Calculated properties

Compound, Symmetry, Theory, Orbital moment m_orb of the most strongly magnetic element [Bohr magnetons], Poisson's ratio νH in the Hill approximation, Polycrystalline longitudinal elastic wave velocity vl [km s⁻¹], Polycrystalline shear wave velocity [km s⁻¹], Elastic-constant Debye temperature TD [K]
CuFePd₆, P4/mmm, LDA, 0.079, 0.346, 5.231, 2.536, 356.5